formula, space group, case, functional, remark, result, experiment
LiInO2, "R-3m, rhombohedral", -, PBE+U, -, mean atomic volume 11.3 A^3/atom, -
Ga2AlAs3, "P3m1, trigonal", "(11-20) surface, film thickness 6.1 Å", PBE, -, electron affinity χ 4.79 eV, -
In2AlP2As, "P3m1, trigonal", "neutral antisite P on the In sublattice (next to 3 As and 1 P), 24-atom host supercell", r2SCAN0, doubtful, computed maximum bandgap in the neighbourhood of the Fermi energy 1.031 eV, -
AlIn2GaP3As, "Cm, monoclinic", -, PBE, -, D_calc 4.250 g cm⁻³; mean nearest-neighbour distance 2.452 angstrom; unit-cell parameter a 13.53 angstrom; lattice constant b 4.078 angstrom; lattice constant c 7.107 angstrom; β (conventional cell) 99.98 deg, -
HfZr2Se6, "R-3, rhombohedral", "sheet, 1L", LDA, -, electron affinity χ 5.34 eV, -
wurtzite AlAs, P63mc, "(10-10) surface, 13.8 Å film", RPBE, -, electron affinity χ 3.72 eV, "AlAs (zincblende, F-43m): electron affinity = 3.5 eV (298 K)"
β-Si3N4, -, "neutral N vacancy defect (site 2 of 2), N-rich environment, 42 atoms per supercell", r2SCAN+rVV10, -, defect formation energy 6.38 eV, -
CuAl2-type Ta2Ni, -, "(101) surface, film thickness 5.6 Å", PET-MAD-S 1.6 (machine-learned potential), -, surface energy γ 3.00 J/m^2, -
MoSeTe, "P6_3mc, hexagonal", -, rev-vdW-DF2, -, unit-cell parameter a 3.421 angstrom; lattice constant c 13.54 angstrom; D_calc 7.318 g cm⁻³; mean nearest-neighbour distance 2.607 angstrom; avg. interlayer spacing 6.773 angstrom, -
ordered Ca2Si0.5Ge0.5, "P4/mmm, tetragonal", "(101) surface, film thickness 4.1 Å", PBEsol, -, ionization energy 2.79 eV, -
ordered Sn0.5Ge0.5, "R-3m, rhombohedral", -, PET-OMat-S (machine-learned potential), -, formation energy 0.03 eV per atom, -
Ga7P4Sb3, "R3, rhombohedral", -, PET-OMAD-S (machine-learned potential), -, formation energy -0.25 eV per atom, -
CdHgSSe, "Pmm2, orthorhombic", "neutral S vacancy defect, 32-atom simulation cell, with respect to the elemental phases", PBEsol, -, defect formation energy 1.95 eV, -
EuO, -, "(110) film, approximately 9 Å thick", HSE06, -, highest spin magnetic moment among all atomic sites 6.756 Bohr magnetons, -
Pb3S2Se, P-3m1, "(11-20) surface, 4.2 Å film", PET-MAD-S 1.6 (machine-learned potential), -, surface energy γ 0.22 J/m^2, -
ScVSi2S2, "P4mm, tetragonal", -, PBEsol, -, density of states within about 0.4 eV of the Fermi energy 0.438 states/eV per atom, -